Calculated properties

* the gas-phase ion-pair formation e⁻ + SnCl2(CO) → SnCl(CO)⁺ + Cl⁻ + e⁻: r²SCAN-D4//ωB97X-D3(BJ) (remark: not checked against measurements) reaction threshold energy from thermochemistry at 0 K 7.30 eV
* gas-phase negative ion production via e⁻ + CF$_3$CH=CHF → CF$_3$CCHF + H⁻, parent molecule: (E)-1,3,3,3-tetrafluoropropene: CCSD(T)//ωB97X-D3(BJ) (remark: not checked against measurements) reaction threshold energy from thermochemistry at 0 K 4.28 eV
* gas-phase dissociative electron attachment e⁻ + YCl3(SMe2) → YCl2(SMe2) + Cl⁻: PBE0-D3(BJ)//ωB97X-D3(BJ) (remark: not checked against measurements) reaction threshold energy from thermochemistry at 0 K 2.15 eV
* dissociative electron attachment to gas-phase CH$_2$(SiH$_3$)$_2$ yielding H⁻ and SiH$_3$CHSiH$_3$, parent molecule: 1,3-disilapropane: CCSD(T)//ωB97X-D3(BJ) (remark: not checked against measurements) reaction threshold energy from thermochemistry at 0 K 3.48 eV
* fragmentation of an isolated AlH(OSiH$_3$) molecule into AlH⁻ and SiH$_3$O upon electron attachment: CCSD(T)//ωB97X-D3(BJ) (remark: not checked against measurements) reaction threshold energy from thermochemistry at 0 K 4.14 eV
* gas-phase dissociative ionization e⁻ + Si(iPr)F2 → Si(iPr)F⁺ + F + 2 e⁻: B2GP-PLYP-D3(BJ)//ωB97X-D3(BJ) (remark: not checked against measurements) reaction threshold energy from thermochemistry at 0 K 13.42 eV
* the gas-phase ion-pair formation e⁻ + Zr(OH)3 → Zr(OH)2⁺ + OH⁻ + e⁻: r²SCAN-D4//ωB97X-D3(BJ) (remark: not checked against measurements) reaction threshold energy from thermochemistry at 0 K 10.08 eV
* ZrFCl$_2$⁺ formation from gas-phase ZrFCl$_3$ (e⁻ + ZrFCl$_3$ → ZrFCl$_2$⁺ + Cl + 2e⁻): r²SCAN-D4//ωB97X-D3(BJ) (remark: not checked against measurements) reaction threshold energy from thermochemistry at 0 K 12.81 eV
* gas-phase EI fragmentation pathway ClCN + e⁻ → CCl + N⁺ + 2e⁻, parent molecule: cyanogen chloride: CCSD(T)//ωB97X-D3(BJ) reaction threshold energy from thermochemistry at 0 K 22.28 eV
* electron ionization of gaseous ScH with loss of a neutral hydrogen atom to leave Sc⁺ + 2e⁻: B2GP-PLYP-D3(BJ)//ωB97X-D3(BJ) (remark: not checked against measurements; a ground state's spin is unsure) reaction threshold energy from thermochemistry at 0 K 8.59 eV
* the gas-phase dissociative electron attachment e⁻ + SnMe3(OSiMe3) → SnMe3⁻ + OSiMe3: PBE0-D3(BJ)//ωB97X-D3(BJ) (remark: not checked against measurements) reaction threshold energy from thermochemistry at 0 K 2.70 eV
* I⁻ formation from gaseous SnHI by electron-induced ion-pair dissociation, leaving SnH⁺: PBE0-D3(BJ)//ωB97X-D3(BJ) (remark: not checked against measurements) reaction threshold energy from thermochemistry at 0 K 7.13 eV